Computed values

compound & symmetry & case & functional & remark & result \\
\hline
orthorhombic CHf$_{3}$N$_{3}$Nb & Amm2 & - & HSE06 & - & volume 12 Å³/atom \\
tetragonal AgCuGeS$_{4}$Zn & I-4 & - & LDA & without LO-TO splitting & highest Γ-point phonon frequency 369 1/cm \\
Cd3Hg3Se2S4 & Cm & - & HISS & - & calculated E$_{g}$^dir 1.458 eV \\
trigonal AgH$_{6}$NaPt & P312 & - & PBEsol & - & compression modulus 32 GPa \\
tetragonal CdSnTe$_{4}$Zn$_{2}$ & I-4 & uniaxial [001] strain of -0.75% & PBEsol & - & energy difference ΔE with respect to the unstrained lattice 0.092 meV atom⁻¹; tension-positive uniaxial stress -0.118 GPa \\
monoclinic S$_{2}$Se$_{4}$TiZr$_{2}$ & C2/m & +2.25% (010) biaxial strain & GFN1-xTB (tight binding) & doubtful: it relaxed to a cell whose proportions differ from the given one's by over 8% & DOS near E$_{F}$ (about ±0.2 eV) 1.090 states/eV per atom; direction-averaged in-plane stress σ$_{ip}$ (positive for tension) 1.674 GPa \\
Zr3Mo2 & R-3m & - & PBEsol & - & wavenumber of the lowest-lying optical phonon at the Brillouin zone centre (negative if imaginary) 128.3 1/cm; basal-plane ρ$_{e}$-ph at 300 K 64.06 μΩ·cm; phonon resistivity ρ$_{ph}$ parallel to c at T = 300 K 30.58 μΩ·cm; λ$_{e}$-ph 0.785; mean free path l$_{e}$ of conduction electrons at 300 K 2.576 nm \\
K2NiF4-type Ba$_{2}$O$_{4}$Zr & - & +2% [100] uniaxial strain, lateral dimensions fixed & vdW-DF & - & calculated E$_{gap}$ 3.0 eV \\
cubic Au$_{3}$Se$_{4}$Ta & P-43m & - & PBEsol & without LO-TO splitting & highest Γ-point phonon frequency 237 1/cm \\
tetragonal CoNi$_{2}$PtSi$_{2}$ & P4mm & - & HSE06 & doubtful: a missing or small moment may come from starting with too little spin, or none & wavenumber of the lowest-lying optical phonon at the Brillouin zone centre (negative if imaginary) 110.2 1/cm \\
tetragonal BrHSTl$_{2}$ & P4mm & - & r2SCAN & - & directionally averaged hole effective mass (harmonic mean) 0.397 m₀ \\
rhombohedral BiNaO$_{6}$Ti$_{2}$ & R3 & - & MACE-MPA-0 (machine-learned potential) & - & volume 12 Å³/atom \\
orthorhombic IrMgRuTi & Imm2 & - & r2SCAN & - & volume 15 Å³/atom \\
V2Cu & Fmmm & - & PBEsol & - & DOS near E$_{F}$ (about ±0.2 eV) 0.802 states/eV per atom; average Fermi velocity 3.365 10⁵ m/s; Hill-averaged shear modulus G$_{H}$ 58.48 GPa; Young's modulus E in the Hill approximation 158.8 GPa; Drude ħω_p (rms average over x, y and z) 5.251 eV; orientation-averaged ρλ product 7.881 10⁻¹⁶ Ω m² \\
monoclinic Fe$_{3}$La$_{2}$Si$_{6}$Y & C2/m & shear strain of +2.25% between the [100] and [010] directions & PBEsol & - & wavenumber of the lowest-lying optical phonon at the Brillouin zone centre (negative if imaginary) 104.5 1/cm \\
tetragonal LaPb$_{2}$PdSi & I4mm & - & PET-MAD-S 1.6 (machine-learned potential) & - & E$_{f}$ -0.5 eV atom⁻¹ \\
monoclinic S$_{3}$Sc$_{2}$ & C2/m & -2.25% [010] uniaxial strain, lateral dimensions fixed & r2SCAN+D3(BJ)-ATM & - & one-third of the trace of the high-frequency dielectric tensor 7.277; long-wavelength index of refraction (isotropic average) 2.698 \\
tetragonal AuBaPb$_{3}$ & I4mm & - & r2SCAN+SOC & - & E$_{f}$ -0.5 eV atom⁻¹ \\
rhombohedral Au$_{3}$Bi$_{2}$CsRb$_{2}$ & R-3m & - & r2SCAN & - & one-third of the trace of the high-frequency dielectric tensor 8.601; long-wavelength index of refraction (isotropic average) 2.933 \\
monoclinic As$_{4}$Ca$_{3}$Ga$_{2}$ & C2/c & with the lattice vectors of Ca$_{3}$Ga$_{2}$P$_{4}$ & r2SCAN & without LO-TO splitting & highest Γ-point phonon frequency 302 1/cm \\
LiCa2PSe & P4/mmm & -3% biaxial strain in the (001) plane & r2SCAN & - & energy difference ΔE with respect to the unstrained lattice 20.97 meV atom⁻¹; direction-averaged in-plane stress σ$_{ip}$ (positive for tension) -4.569 GPa \\
monoclinic MgO$_{3}$Si & C2/m & +0.8% (001) biaxial strain & PBEsol & - & energy difference ΔE with respect to the unstrained lattice 1.005 meV atom⁻¹; direction-averaged in-plane stress σ$_{ip}$ (positive for tension) 2.356 GPa \\
tetragonal Ga$_{2}$Ru$_{3}$Ta & P4/mmm & - & r2SCAN & - & density 12.08 g cm⁻³; mean nearest-neighbour (NN) spacing 2.634 Å; lattice parameter a 3.092 Å; cell parameter along the c axis 8.966 Å; ⟨d⟩ from the Ga site to its 14 NNs 2.812 Å \\
tetragonal CHfN$_{3}$V$_{3}$ & I4mm & with the lattice vectors of Ti$_{3}$HfCN$_{3}$ & HSE06 & - & DOS near E$_{F}$ (about ±0.2 eV) 0.155 states/eV per atom; near-E$_{F}$ spin polarization -30.44 %; maximum local spin moment 1.542 μ_B \\